DFT results

- Zr4ZnIn (C2/m), (110) surface, 14.5 Å film: DFT-PBEsol surface energy 1.7 J/m²
- Zn4SSe3 (P3m1), (11-20) surface, 9.8 Å film: Stillinger-Weber (force field) surface energy 1.0 J/m²
- RhO2 (rhodium(IV) oxide) (Pa-3, #205), (110) slab, d_slab = 5.1 Å: DFT-PBEsol surface energy 2.0 J/m²
- Ta3Ni2 (I4/mmm), (110) surface, 6.7 Å film: DFT (LDA) (remark: doubtful: it includes the strain energy of another functional's geometry) surface energy 2.8 J/m²
- Sc6Au5Ga(010) (Cmmm, #65), d_slab = 21.4 Å: DFT-PBEsol surface energy 1.2 J/m²
- HfRh6Al5(010) (Cmmm, #65), d_slab = 6.3 Å: SevenNet-0 (machine-learned potential) surface energy 1.7 J/m²
- Ti5WRu4(110) (P4/mmm, #123), d_slab = 8.6 Å: DFT-HSE06 (remark: doubtful: it includes the strain energy of another functional's geometry) surface energy 3.0 J/m²
- Au5Zn2(110) (C2/c, #15), d_slab = 9.1 Å: DFT-r2SCAN surface energy 0.9 J/m²
- CuTiGe (I4/mmm), (001) surface, 13.0 Å film: r²SCAN+SOC (remark: doubtful: it includes the strain energy of another functional's geometry) surface energy 1.6 J/m²
- SrYAuSe3(010) (P21/m, #11), d_slab = 4.1 Å: PET-OMat-S (machine-learned potential) surface energy 0.4 J/m²
- Zn2Sn2GeO8 (C2/m), (100) surface, 10.4 Å film: AM05 (remark: doubtful: it includes the strain energy of another functional's geometry) surface energy 0.3 J/m²
- NbPdSi(110) (Pnma, #62), d_slab = 9.7 Å: DFT-r2SCAN surface energy 2.3 J/m²
- YAgSn(10-10) (P63mc, #186), d_slab = 12.1 Å: SevenNet-0 (machine-learned potential) surface energy 1.1 J/m²
- Zr3RhCo2Ga3 (P-62m), (10-10) surface, 6.0 Å film: DFT-HSE06 (remark: doubtful: it includes the strain energy of another functional's geometry) surface energy 2.3 J/m²
- Y2Rh2In(010) (Immm, #71), d_slab = 5.8 Å: DFT-r2SCAN surface energy 1.4 J/m²
- Ti4N3(100) (I4/mmm, #139), d_slab = 4.2 Å: PET-MAD-S 1.6 (machine-learned potential) surface energy 1.9 J/m²
- MgHfCuZn (F-43m), (110) surface, 6.7 Å film: MACE-MPA-0 (machine-learned potential) surface energy 1.2 J/m²
- BaSi2 (barium silicide) (C2/m, #12), (010) slab, d_slab = 4.2 Å: DFT-r2SCAN surface energy 0.6 J/m²
- LaNiGe (P63/mmc), (11-20) surface, 8.2 Å film: DFT-PBEsol surface energy 1.4 J/m²
- Ca3Sn(0001) (P63/mmc, #194), d_slab = 8.3 Å: PET-MAD-S 1.6 (machine-learned potential) surface energy 0.7 J/m²
- TaIrSi (Pnma), (001) surface, 3.6 Å film: HSE12s (remark: doubtful: it includes the strain energy of another functional's geometry) surface energy 3.0 J/m²
- PtAuAg2(11-20) (P-6m2, #187), d_slab = 4.2 Å: MS-PBEl (remark: doubtful: it includes the strain energy of another functional's geometry) surface energy 1.3 J/m²
- ScIrCoGa(110) (F-43m, #216), d_slab = 12.9 Å: BLYP (remark: doubtful: it includes the strain energy of another functional's geometry) surface energy 1.0 J/m²
- HT-TiPtGe (Pnma), (010) surface, 7.7 Å film: DFT (LDA) (remark: doubtful: it includes the strain energy of another functional's geometry) surface energy 2.3 J/m²
- Ca2CuO3 (Immm), (100) surface, 9.7 Å film: DFT (LDA) (remark: doubtful: it includes the strain energy of another functional's geometry) surface energy 1.7 J/m²
- CoPTe(100) (P21/c, #14), d_slab = 11.5 Å: DFT-HSE06 (remark: doubtful: it includes the strain energy of another functional's geometry) surface energy 0.6 J/m²
- PdFeOTe (P4/nmm), (101) surface, 3.5 Å film: PBEsol+SOC (remark: doubtful: the cells may differ in a second way, such as a distortion that only some of them made, so their differences needn't come from the stated change) surface energy 0.6 J/m²
- MgLaGa2Al(100) (I-4m2, #119), d_slab = 10.8 Å: r²SCAN+SOC (remark: doubtful: it includes the strain energy of another functional's geometry) surface energy 1.1 J/m²
- Co3Ag2Cu2(100) (I4mm, #107), d_slab = 6.6 Å: DFT-HSE06 (remark: doubtful: it includes the strain energy of another functional's geometry) surface energy 1.2 J/m²
- LaPbSbO6(11-20) (P312, #149), d_slab = 10.9 Å: SevenNet-l3i5 (machine-learned potential) surface energy 0.9 J/m²
- Pt5Ag6(001) (C2/m, #12), d_slab = 13.3 Å: DFT-PBEsol surface energy 1.5 J/m²
- Zr3NbAl2C2(11-20) (P3m1, #156), d_slab = 6.5 Å: DFT-PBEsol surface energy 2.3 J/m²